{"formula": "HfO2(-111) (monoclinic, hydroxylated, 2.3 terminal OH + 2.3 bridging OH + 2.3 H2O per nm²)", "xc": "PBEsol ΔSCF on r2SCAN+rVV10 geometries", "remark": "its lab check passed, but had no case like this; its calibration, in a metal, may not carry over", "core-level Hf 4f7/2 binding energy (interior line, about 5 Å deep, from the vacuum level, calibrated to one measured line) [eV]": 20.50}
{"formula": "α-cristobalite SiO2 (101) with silanol number α_OH = 4.9 nm⁻² (single silanols)", "case": "Hf atom (in HfI3; bonded to 3 I, and to 2 O of the surface) of the adsorbed product of the step O-H* + HfI4 → O-HfI3* + HI, adsorption density 0.61 nm⁻²", "xc": "r2SCAN ΔSCF on r2SCAN+rVV10 geometries", "remark": "its lab check passed, but had no case like this; its calibration, in a metal, may not carry over; the product may have lower forms; less sure for a transition metal in a compound", "core-level Hf 4f7/2 binding energy (from the vacuum level of the adsorbate-free surface, calibrated to one measured line) [eV]": 22.85}